DFT results

At the PBEsol level, ordered AlP₀.₂As₀.₈ (R3m, no. 160) shows a bulk elastic modulus of 75 GPa.
According to LDA, TaNbAs2 (Imm2) has a bulk elastic modulus of 193 GPa.
At the BEEF-vdW level, LiIrTe₂ (R-3m, no. 166) shows a bulk elastic modulus of 45 GPa.
According to PBEsol, Sr3In2SnGe (Imm2) has a bulk elastic modulus of 38 GPa.
At the PET-MAD-S 1.6 (machine-learned potential) level, CaMgGe (P4/nmm, no. 129) shows a bulk elastic modulus of 48 GPa.
According to PET-MAD-S 1.6+D3(BJ) (machine-learned potential), Al₆PAs₅ (P3m1, no. 156) has a bulk elastic modulus of 73 GPa.
At the PET-OMAD-S (machine-learned potential) level, Ta₂Nb₂VN₅ (P3m1, no. 156) shows a bulk elastic modulus of 310 GPa.
At the PBEsol level, LuLaN₂ (R-3m, no. 166) shows a bulk elastic modulus of 151 GPa.